crystal; space group; system; method; remark; result
In replacing As near the interface of HfO2 on In-terminated InAs(001); -; 1.1 Å into the InAs from interface 2, the lower cation-terminated (001) face of InAs against HfO2, at a site bonded to 4 In; TASK; "one site in one model; the same calculation in HSE06 missed its lab check"; energy of the 0/-1 transition level relative to the valence-band edge of InAs 0.55 eV
amorphous GaZnO_x (Ga/Zn = 1/5); -; "Zn atom (bonded to 4 O; 2.85 Å from the defect) at an O vacancy holding two H (charge 0; as two H on metals; the missing O was bonded to 4 Zn; nearest metals Zn at 2.0 Å, Zn at 2.1 Å, Zn at 2.4 Å, Zn at 2.8 Å and Zn at 2.9 Å)"; LAK on r²SCAN geometries; "such values missed their lab check; a learned potential made the glass; includes a lasting rearrangement of the glass"; C_Q(⁶⁷Zn) -21.4 MHz
gas-phase ligand exchange Sb(N(CH3)2)3 + BH3 → SbH(N(CH3)2)2 + BH2N(CH3)2; -; -; r²SCAN-D4//ωB97X-D3(BJ); not checked against measurements; enthalpy barrier at 298 K with respect to the free reactants on the singlet potential energy surface -115.9 kJ mol⁻¹
atomic phosphorus (one atom) on free-standing pristine ML 1H-WS2; -; -; transition-state theory on RPBE-D3(0) on r²SCAN+rVV10 geometries; "not checked against measurements; the atom probably desorbs more easily than it passes; rough, by a factor of ten or more; no tunnelling"; "log10 of the rate constant in s⁻¹ for crossing the barrier through the sheet from the landing site at 25 °C -58.7; log10 of the rate constant in s⁻¹ for crossing the barrier through the sheet from the landing site at 400 °C -19.6"
Ruddlesden-Popper Sr4Ti3O10 with 4 Pb for Sr in 2 formula units; -; lowest arrangement found, stress-free, space group P1, the ideal Ruddlesden-Popper cell's axes a ≤ b; r²SCAN+rVV10; "this method missed its lab check; the cell is polar, so this may be a frozen ferroelectric's response; its symmetry isn't settled"; "a-axis soft-mode frequency 112 1/cm; frequency of the soft mode polarized along b 152 1/cm; soft phonon frequency for polarization along c 64 1/cm; relative weight of the soft mode in the phonon part of the permittivity (E ∥ a) 0.68; b-axis soft-mode contribution normalized to the b-axis ionic dielectric constant 0.27; soft-mode fraction of the ionic dielectric constant along c 0.22"
hafnium dioxide (HfO2); Pca21; pair made of aluminum at the hafnium position and a hydrogen interstitial, charge -1, spin 1/2, about C1 symmetry, nucleus: Al with 6 O at 1.87 to 2.04 Å, part of the defect, 3.9 Å from the atom with the most spin; r²SCAN on HSE06 geometries; "this charge is never the stable one; the electron may be partly the host's own"; "²⁷Al quadrupolar coupling constant 2.87 MHz; integrated spin magnetization in the atom's Voronoi volume 0.000 electrons"
amorphous GaZnO_x (Ga/Zn = 1/1); -; "O atom (bonded to 1 Ga and 3 Zn; 3.94 Å from the defect) at interstitial H (charge -1; as a hydroxyl; nearest metals Ga at 2.4 Å, Zn at 2.5 Å, Zn at 2.5 Å, Ga at 2.8 Å and Ga at 3.0 Å)"; HSE06 on r²SCAN geometries; "such values missed their lab check; a learned potential made the glass; metals trap two of the electrons"; electric quadrupole coupling constant C_Q of the O-17 nucleus -1.79 MHz
Ta adatom on bare ZrN(100); -; -; r²SCAN+rVV10; the program warned about an electronic state; "shortest interatomic distance to N at the top of the lowest hopping barrier 2.01 Å; saddle-point height over the outermost atom of the clean surface, lowest-energy hopping path 1.67 Å; Bader charge at the transition state of the lowest-barrier hop 0.35 e; adatom spin moment magnitude (Hirshfeld) at the lowest-barrier hopping saddle point 0.34 μ_B"
near-interface Al vacancy in Al2O3/Al0.25Ga0.75N(0001); -; depth 6.0 Å in Al0.25Ga0.75N, interface 1 = Ga-polar (0001) Al0.25Ga0.75N meeting Al2O3, 4 N nearest neighbours; HISS; "one site in one model; the defect moves or rebonds away from this site; a broken-symmetry spin state; the same calculation in HSE06 missed its lab check"; "effective correlation energy U (negative for negative-U behavior), charge state +2 -0.43 eV; effective correlation energy U (negative for negative-U behavior), charge state +1 0.62 eV"
corundum (aluminium oxide); -; pair made of carbon at the oxygen position and yttrium at the aluminum position, charge +3, spin 1/2, about C1 symmetry, nucleus: C with 2 O at 1.40 to 1.41 Å, 2 Al at 2.19 to 2.27 Å and 1 Y at 2.31 Å, part of the defect and with the most spin; PBEsol on HSE06 geometries; -; "isotropic HFCC for ¹³C 88.8 MHz; anisotropic ¹³C HFC A_aniso (A∥ = A_iso + 2A_aniso) 63.9 MHz; integrated spin magnetization in the atom's Voronoi volume 0.562 electrons"
Si vacancy with added H near the interface of HfO2/SiO2 on Si0.75Ge0.25(001) strained to Si; -; 3.1 Å into the Si0.75Ge0.25 from interface 1, its upper (001) face against SiO2; HSE06; "one site in one model; shallow levels aren't counted"; "preferred charge state in the p-type limit (Fermi level at the Si0.75Ge0.25 VBM) 0.00 e; stable charge state at the CBM of Si0.75Ge0.25 -1 e"
interstitial H in amorphous In-Ga-Zn oxide (In:Ga:Zn = 5:1:3); -; 168-atom sample no. 2; HSE06 + transition-state theory with r²SCAN prefactors; "a learned potential made the glass; the activation energy is too high, to judge by measurements"; log10 diffusion coefficient (cm²/s) of the defect with charge +1 at T = 100 °C -21.6
bare InP(110); -; "etch step *In + *PH2 + HF(g) → *In-F + PH3(g) (HF turning PH2 into PH3; once the site has reacted with 2 HF), 1.47 nm² cell"; r²SCAN+rVV10; "the saddle covers only a later part of the step; charges from the smooth valence density"; "net Bader charge on the P atom involved in the reaction at the transition state 0.54 e; net Bader charge on the F atom involved in the reaction at the transition state -0.82 e; net Bader charge on the H atom involved in the reaction at the transition state 0.76 e"
a-InGaZnO (In:Ga:Zn = 1:3:2); -; "Ga atom (neighbours O at 1.83, 1.84, 1.85 and 1.85 Å; nearest metal Zn at 2.90 Å; 2.33 Å from the defect) at an O vacancy (charge +2; the missing O was bonded to 1 In, 2 Ga and 1 Zn; nearest metals In at 2.0 Å, Ga at 2.3 Å, Zn at 2.4 Å, Ga at 2.4 Å and In at 2.7 Å)"; HSE06 on r²SCAN geometries; "such values missed their lab check; a learned potential made the glass; includes a lasting rearrangement of the glass; the sign means little, as η is near 1"; "C_Q(⁷¹Ga) -7.7 MHz; ηQ 0.97"
tungsten silicide (WSi2); I4/mmm; Cd_{i} diffusion; r2SCAN; -; "magnetic moment of Cd at the transition state 0 μ_B; relaxation volume at the saddle point 29.5 Å^3; minimum Cd-Si distance at the transition state 2.28 Å; minimum Cd-W distance at the transition state 2.59 Å"
the aqueous cleavage of the Si-H bond of Si(CH3)3-H (a cluster model of hydrogen-rich SiC or SiCO) by HF2⁻; -; 3 further explicit waters, etchant at 1 mol/L, direct path with no adduct; DLPNO-CCSD(T)/CBS//B3LYP-D4 plus ωB97M-V/SMD solvation; "this method missed its lab check; the change with temperature is unreliable"; log10 k (Eyring, per bond, k in s⁻¹, 80 °C, 1 M etchant) -3.6
Si:Cd (Fd-3m, [Cd] = 3.9×10²⁰ cm⁻³, 0.781% of Si sites); -; without spin-orbit coupling, periodic arrangement of neutral dopant atoms, undoped bulk r2SCAN cell dimensions; LAK on r²SCAN geometries; "not checked against measurements; its carriers are neither clearly free nor bound; the valence band edge is ill-defined"; "calculated band-centre energy of the second-lowest minority-spin gap-state band, referenced to the VBM 0.43 eV; calculated bottom of the second-lowest minority-spin impurity band in the forbidden gap, referenced to the valence band top 0.30 eV; calculated E_top of the second-lowest minority-spin gap impurity band, referenced to EV 0.57 eV; occupation of the second-lowest minority-spin in-gap impurity band 6 %; cadmium fraction of the 2nd-lowest minority-spin impurity band in the gap 19 %; weight of the second-lowest minority-spin in-gap impurity band on the atoms neighboring Cd 31 %"
wurtzite zinc monoxide; -; pair made of nitrogen at the oxygen position and sulfur at the oxygen position, charge +2, spin 1/2, about C1 symmetry, nucleus: S with 1 N at 1.67 Å and 3 Zn at 2.33 to 2.38 Å, part of the defect, 1.67 Å from the atom with the most spin; PBEsol on HSE06 geometries; the isotropic part lacks core polarization; "isotropic ³³S hyperfine constant 7.11 MHz; dipolar part T of the ³³S hyperfine tensor (A∥ = A_iso + 2T) 32.2 MHz"
BP; F-43m; in shear on (111) along [11-2], other stresses relaxed; r2SCAN; -; initial shear modulus 159 GPa
the gas-phase reaction [ZnMeF]2 → 2 ZnMeF; -; -; a collision-limit estimate on ωB97M(2)//PBE0-D3(BJ); not checked against measurements; "maximum possible log10 k∞ at 200 °C, k∞ in s⁻¹ 4.4; maximum possible log10 k∞ at 300 °C, k∞ in s⁻¹ 6.6; maximum possible log10 k∞ at 400 °C, k∞ in s⁻¹ 8.1"
hafnium zirconate (HfZrO4); P-1; fluorine interstitial, ordered alloy, under the most favorable growth conditions for the defect, Δμ_F = -2.81 eV relative to the elemental phase; r²SCAN with HSE06 band edges; "a lower state may be missing; the guest may have taken a host atom's site; not checked against measurements"; "formation energy E_f of the defect with charge +3 for a Fermi level at the top of the valence band -0.74 eV; formation energy E_f of the defect with charge +2 for a Fermi level at the top of the valence band -0.23 eV"
(110) SrTiO3/SrZrO3 perovskite SL; -; alternating 3 and 1 cation planes, zero stress, space group P21; r²SCAN+rVV10; not checked against measurements; "mean strontium–ligand distance 2.729 Å; minimum bond length around Sr 2.538 Å; effective coordination number (ECN) of strontium 10.4; greatest distance of any Sr atom from its ideal site 0.15 Å; mean titanium–ligand distance 1.948 Å; minimum bond length around Ti 1.829 Å"
amorphous InZnO_x (In/Zn = 1/1); -; "Zn atom (bonded to 4 O; 2.53 Å from the defect) at interstitial H (charge +1; as a hydroxyl; nearest metals Zn at 2.5 Å, Zn at 2.5 Å, In at 2.6 Å, Zn at 2.9 Å and Zn at 2.9 Å)"; r2SCAN; "not checked against measurements; a learned potential made the glass; without the cell's charged background, about 0.2 eV higher per unit of positive charge; with the core hole its sign may differ"; "initial-state Zn 1s core-level binding energy shift relative to the Zn average in the defect-free film 0.24 eV; initial-state Zn 1s core-level binding energy shift relative to the same atom in the defect-free structure 0.21 eV"
aqueous reaction of water with the Al2O3 model cluster Al(OH)F(H2O)-OAl(OH)2(H2O) that breaks the Al–O bond; -; extra explicit H2O: 3, medium: pure water, reaction: hydrolysis; ωB97M-V/SMD//B3LYP-D4; "this method missed its lab check; the change with temperature is unreliable; the metal has fewer neighbors than in many solids, so may react far more easily than its film; the metal may hold too few waters; ωB97M-V's barriers on metals are below measured ones; forms with a further bridge, which can be much lower, were left out"; "largest free energy barrier at 80 °C measured from the reactants or any preceding minimum 47.2 kJ mol⁻¹; log10 k (Eyring, per bond, k in s⁻¹, 80 °C, pure water) 5.9; largest free energy barrier at 160 °C measured from the reactants or any preceding minimum 49.0 kJ mol⁻¹; log10 k (Eyring, per bond, k in s⁻¹, 160 °C, pure water) 7.0"